compound  symmetry  functional  remark  result
rhombohedral ordered In0.5Ga0.5N  R-3m, No. 166  PBE  doubtful: the gap is so narrow that the bands may be inverted  hole effective mass (harmonic mean over directions) 0.641 m_e
monoclinic Li4YNbN4  P2/m, No. 10  PBEsol  -  unit-cell parameter a 5.405 Å; b 3.253 Å; c-axis length 5.747 Å; D_calc 4.365 g/cm^3; average nearest-neighbor distance ⟨d_NN⟩ 2.040 Å; β (conventional cell) 90.22 °